crystal	space group	system	experiment	functional	remark	work function [eV]
MnP-type NiSi	Pnma	(001) face, 8.4 Å slab	NiSi (Pnma): work function = 4.84 eV (approximate value)	DFT (PBE)	-	4.5
ZnPd<sub>4</sub>Mn	P2<sub>1</sub>/m	(010) face, 4.1 Å slab	-	DFT (PBE)	not the ground state	4.7
Mo<sub>2</sub>NbTi	Imm2	(010) face, 6.6 Å slab	-	DFT (PBE)	-	4.5
Al<sub>4</sub>CuRu	P4/mmm	(101) face, 10.0 Å slab	-	DFT (PBEsol)	-	4.3
C38-type AlMnGe	-	(001) face, 17.5 Å slab	-	DFT (PBEsol)	-	4.6
CoMnEuAs<sub>2</sub>	I-4m2	(100) face, 5.9 Å slab	-	DFT (PBEsol)	-	3.8
AlAs	-	thin film exposing the (110) face, roughly 12 Å in thickness, outermost As sites occupied by N	-	DFT-LDA	doubtful	4.9
TiHf<sub>2</sub>CN<sub>2</sub>	P3m1	(11-20) face, 7.9 Å slab	-	DFT (PBEsol)	-	3.2
NiLiOS	P3m1	(11-20) face, 4.5 Å slab	-	r2SCAN+rVV10	-	5.2
FeB-type HfSi	Pnma	(001) surface, 5.2 Å film	-	DFT (PBE)	-	4.1
HfTiGe2Si2	C2	(100) surface, 8.7 Å film	-	revPBE	-	4.0
FeCo3	-	(001) film, about 8 Å thick ({111} on the underlying cubic axes)	-	vdW-DF-cx	-	4.9